Formula  Case  Method  Mean bond length from Mn to F [Å]  Mean bond length from Mn to water [Å]  Number of hydrogen bonds donated to the outer waters  Number of hydrogen bonds accepted from the outer waters
aqueous [MnF4(H2O)2]⁻  octahedral, quintet  B3LYP-D4/C-PCM with 12 explicit outer waters  1.870  2.263  4  7